Calculated properties

G0W0@ωB97X-D3(BJ)//ωB97X-D3(BJ) run on gaseous SnOCl2, name: dichlorooxotin (remark: not checked against measurements) finished: negative of the energy of occupied level 8 relative to vacuum, counted from the highest, degenerate levels grouped = 17.0 eV, negative of the energy of occupied level 9 relative to vacuum, counted from the highest, degenerate levels grouped = 25.8 eV, negative of the energy of occupied level 10 relative to vacuum, counted from the highest, degenerate levels grouped = 26.2 eV, negative of the energy of occupied level 11 relative to vacuum, counted from the highest, degenerate levels grouped = 27.4 eV
G0W0@ωB97X-D3(BJ)//ωB97X-D3(BJ) run on gaseous AlCl2(dmae), name: dichloro(2-dimethylaminoethoxo)aluminium (remark: not checked against measurements) finished: negative of the energy of occupied level 8 relative to vacuum, counted from the highest, degenerate levels grouped = 13.7 eV, negative of the energy of occupied level 9 relative to vacuum, counted from the highest, degenerate levels grouped = 13.8 eV, negative of the energy of occupied level 10 relative to vacuum, counted from the highest, degenerate levels grouped = 14.0 eV, negative of the energy of occupied level 11 relative to vacuum, counted from the highest, degenerate levels grouped = 14.5 eV, negative of the energy of occupied level 12 relative to vacuum, counted from the highest, degenerate levels grouped = 15.2 eV, negative of the energy of occupied level 13 relative to vacuum, counted from the highest, degenerate levels grouped = 15.4 eV
G0W0@ωB97X-D3(BJ)//ωB97X-D3(BJ) run on gaseous InCl2(OtBu), name: (tert-butoxo)dichloroindium (remark: not checked against measurements) finished: negative of the energy of occupied level 8 relative to vacuum, counted from the highest, degenerate levels grouped = 13.5 eV, negative of the energy of occupied level 9 relative to vacuum, counted from the highest, degenerate levels grouped = 14.3 eV, negative of the energy of occupied level 10 relative to vacuum, counted from the highest, degenerate levels grouped = 14.8 eV, negative of the energy of occupied level 11 relative to vacuum, counted from the highest, degenerate levels grouped = 15.8 eV, negative of the energy of occupied level 12 relative to vacuum, counted from the highest, degenerate levels grouped = 16.2 eV, negative of the energy of occupied level 13 relative to vacuum, counted from the highest, degenerate levels grouped = 18.6 eV
G0W0@ωB97X-D3(BJ)//ωB97X-D3(BJ) run on gaseous Sn(OMe)4, name: tetramethoxotin (remark: not checked against measurements) finished: negative of the energy of occupied level 8 relative to vacuum, counted from the highest, degenerate levels grouped = 16.0 eV, negative of the energy of occupied level 9 relative to vacuum, counted from the highest, degenerate levels grouped = 16.0 eV, negative of the energy of occupied level 10 relative to vacuum, counted from the highest, degenerate levels grouped = 17.7 eV, negative of the energy of occupied level 11 relative to vacuum, counted from the highest, degenerate levels grouped = 22.2 eV, negative of the energy of occupied level 12 relative to vacuum, counted from the highest, degenerate levels grouped = 30.5 eV
G0W0@ωB97X-D3(BJ)//ωB97X-D3(BJ) run on gaseous InMe2(SiCl3), name: dimethyl(trichlorosilyl)indium (remark: not checked against measurements) finished: negative of the energy of occupied level 8 relative to vacuum, counted from the highest, degenerate levels grouped = 17.3 eV, negative of the energy of occupied level 9 relative to vacuum, counted from the highest, degenerate levels grouped = 21.9 eV, negative of the energy of occupied level 10 relative to vacuum, counted from the highest, degenerate levels grouped = 24.5 eV, negative of the energy of occupied level 11 relative to vacuum, counted from the highest, degenerate levels grouped = 25.0 eV, negative of the energy of occupied level 12 relative to vacuum, counted from the highest, degenerate levels grouped = 26.0 eV
G0W0@ωB97X-D3(BJ)//ωB97X-D3(BJ) run on gaseous SnHEt3, name: triethylhydridotin (remark: not checked against measurements) finished: negative of the energy of occupied level 8 relative to vacuum, counted from the highest, degenerate levels grouped = 15.4 eV, negative of the energy of occupied level 9 relative to vacuum, counted from the highest, degenerate levels grouped = 15.8 eV, negative of the energy of occupied level 10 relative to vacuum, counted from the highest, degenerate levels grouped = 20.1 eV, negative of the energy of occupied level 11 relative to vacuum, counted from the highest, degenerate levels grouped = 23.9 eV
G0W0@ωB97X-D3(BJ)//ωB97X-D3(BJ) run on gaseous AsH2(CF3), name: (trifluoromethyl)arsine (remark: not checked against measurements) finished: negative of the energy of occupied level 8 relative to vacuum, counted from the highest, degenerate levels grouped = 20.1 eV, negative of the energy of occupied level 9 relative to vacuum, counted from the highest, degenerate levels grouped = 21.7 eV, negative of the energy of occupied level 10 relative to vacuum, counted from the highest, degenerate levels grouped = 23.6 eV, negative of the energy of occupied level 11 relative to vacuum, counted from the highest, degenerate levels grouped = 38.2 eV, negative of the energy of occupied level 12 relative to vacuum, counted from the highest, degenerate levels grouped = 40.7 eV
G0W0@ωB97X-D3(BJ)//ωB97X-D3(BJ) run on gaseous SbH(tBu)2, name: bis(tert-butyl)hydridoantimony (remark: not checked against measurements) finished: negative of the energy of occupied level 8 relative to vacuum, counted from the highest, degenerate levels grouped = 13.9 eV, negative of the energy of occupied level 9 relative to vacuum, counted from the highest, degenerate levels grouped = 14.4 eV, negative of the energy of occupied level 10 relative to vacuum, counted from the highest, degenerate levels grouped = 14.9 eV, negative of the energy of occupied level 11 relative to vacuum, counted from the highest, degenerate levels grouped = 15.2 eV, negative of the energy of occupied level 12 relative to vacuum, counted from the highest, degenerate levels grouped = 15.5 eV, negative of the energy of occupied level 13 relative to vacuum, counted from the highest, degenerate levels grouped = 17.0 eV
G0W0@ωB97X-D3(BJ)//ωB97X-D3(BJ) run on gaseous Al(CH2tBu)Cl2, name: dichloro(neopentyl)aluminium (remark: not checked against measurements) finished: negative of the energy of occupied level 8 relative to vacuum, counted from the highest, degenerate levels grouped = 13.2 eV, negative of the energy of occupied level 9 relative to vacuum, counted from the highest, degenerate levels grouped = 13.5 eV, negative of the energy of occupied level 10 relative to vacuum, counted from the highest, degenerate levels grouped = 14.2 eV, negative of the energy of occupied level 11 relative to vacuum, counted from the highest, degenerate levels grouped = 14.5 eV, negative of the energy of occupied level 12 relative to vacuum, counted from the highest, degenerate levels grouped = 14.9 eV, negative of the energy of occupied level 13 relative to vacuum, counted from the highest, degenerate levels grouped = 15.7 eV
G0W0@ωB97X-D3(BJ)//ωB97X-D3(BJ) run on gaseous ZnH(NiPr2), name: (diisopropylamido)hydridozinc (remark: not checked against measurements) finished: negative of the energy of occupied level 8 relative to vacuum, counted from the highest, degenerate levels grouped = 12.6 eV, negative of the energy of occupied level 9 relative to vacuum, counted from the highest, degenerate levels grouped = 13.7 eV, negative of the energy of occupied level 10 relative to vacuum, counted from the highest, degenerate levels grouped = 13.8 eV, negative of the energy of occupied level 11 relative to vacuum, counted from the highest, degenerate levels grouped = 14.2 eV, negative of the energy of occupied level 12 relative to vacuum, counted from the highest, degenerate levels grouped = 14.2 eV, negative of the energy of occupied level 13 relative to vacuum, counted from the highest, degenerate levels grouped = 14.5 eV
G0W0@ωB97X-D3(BJ)//ωB97X-D3(BJ) run on gaseous Te(NH2)(NEt2), name: amido(diethylamido)tellurium (remark: not checked against measurements) finished: negative of the energy of occupied level 8 relative to vacuum, counted from the highest, degenerate levels grouped = 13.8 eV, negative of the energy of occupied level 9 relative to vacuum, counted from the highest, degenerate levels grouped = 14.5 eV, negative of the energy of occupied level 10 relative to vacuum, counted from the highest, degenerate levels grouped = 15.4 eV, negative of the energy of occupied level 11 relative to vacuum, counted from the highest, degenerate levels grouped = 15.8 eV, negative of the energy of occupied level 12 relative to vacuum, counted from the highest, degenerate levels grouped = 16.1 eV, negative of the energy of occupied level 13 relative to vacuum, counted from the highest, degenerate levels grouped = 16.5 eV
G0W0@ωB97X-D3(BJ)//ωB97X-D3(BJ) run on gaseous SiH3(SMe), name: (methanethiolato)silane (remark: not checked against measurements) finished: negative of the energy of occupied level 8 relative to vacuum, counted from the highest, degenerate levels grouped = 20.9 eV, negative of the energy of occupied level 9 relative to vacuum, counted from the highest, degenerate levels grouped = 24.5 eV